orthorhombic RhRuNiTa in No. 47 by r²SCAN → net magnetization 0.037 T, Fermi-level spin polarization 15 %
orthorhombic AlZn2Pt2PdTi3 in No. 38 by r²SCAN → net magnetization 0.042 T, Fermi-level spin polarization 11 %
Y3Sc in Pmmn by r²SCAN → net magnetization 0.25 T, Fermi-level spin polarization -5 %
rhombohedral CeLi2NaCl6 in No. 146 by r²SCAN+U → net magnetization 0.049 T
trigonal Mn2YGdCl2 in No. 156 by r²SCAN+rVV10 → net magnetization 0.58 T, Fermi-level spin polarization -2 %
tetragonal Co4Y2Si3P in No. 99 by r²SCAN → net magnetization 0.11 T, Fermi-level spin polarization 26 %
tetragonal Ni14TaMg in No. 123 by r²SCAN → net magnetization 0.47 T, Fermi-level spin polarization -78 %
trigonal MgSc2 in No. 164 by r²SCAN → net magnetization 0.21 T, Fermi-level spin polarization -31 %
monoclinic IrGd2LiO6 in No. 14 by r²SCAN → net magnetization 1.21 T, Fermi-level spin polarization 100 %
YZrGa in P4/nmm by r²SCAN → net magnetization 0.021 T, Fermi-level spin polarization 20 %
triclinic C26H20MnN10O4S2 in No. 2 by r²SCAN+rVV10 → net magnetization 0.088 T
hexagonal IrCo in No. 187 by r²SCAN → net magnetization 1.17 T, Fermi-level spin polarization -43 %
rhombohedral AlAuSrBa in No. 160 by r²SCAN+rVV10 → net magnetization 0.044 T, Fermi-level spin polarization 35 %
monoclinic C14H10Au2CuN6 in No. 14 by r²SCAN+rVV10 → net magnetization 0.029 T
hexagonal Pb3ZnLa5 in No. 193 by r²SCAN → net magnetization 0.099 T, Fermi-level spin polarization 66 %
NiSb2O6 in P321 by r²SCAN+U → net magnetization 0.080 T
Ta3CrAl2C2 in P3m1 by r²SCAN → net magnetization 0.24 T, Fermi-level spin polarization -1 %
triclinic Mn4O7F in No. 1 by r²SCAN+U → net magnetization 1.31 T, Fermi-level spin polarization 100 %
monoclinic V4Eu3CaO12 in No. 6 by r²SCAN+U → net magnetization 0.34 T, Fermi-level spin polarization 31 %
Y2Fe17C3 in R-3m by r²SCAN → net magnetization 1.78 T, Fermi-level spin polarization 39 %; vs expt.: Y2Fe17C3 (phase not stated): saturation magnetisation = 1.24 T (298 K)
trigonal GaNi3Mn2 in No. 164 by r²SCAN → net magnetization 1.54 T, Fermi-level spin polarization -58 %
orthorhombic ZnCo2Y2 in No. 71 by r²SCAN → net magnetization 0.26 T, Fermi-level spin polarization 16 %
triclinic Cr3Mn3Te2O16 in No. 1 by r²SCAN+U → net magnetization 0.82 T
Rb3Mn2PaO8 in C2 by r²SCAN+U → net magnetization 0.28 T